crystal; case; functional; remark; shift on doping of the fourth-lowest level into which the conduction band edge splits (majority spin) [eV]; spectral weight of the fourth-lowest level into which the conduction band edge splits (majority spin) [%]
bromine-doped 2H-MoS2 (P63/mmc) at a doping level of 5.8×10²⁰ atoms/cm³ (1.56% S-site substitution); bulk van der Waals crystal, ordered neutral dopants, lattice fixed at undoped-host r2SCAN+rVV10 values, m (Cs) site, without spin-orbit coupling; TASK on r²SCAN+rVV10 geometries; "not checked against measurements; another form is close in energy, and other methods may prefer it"; 0.047; 28